formula; symmetry; method; softest optical mode frequency at q = 0 (negative if unstable) [cm^-1]
Cs4RbLiO2Se; P4/mmm; SevenNet-l3i5 (machine-learned potential); 12.17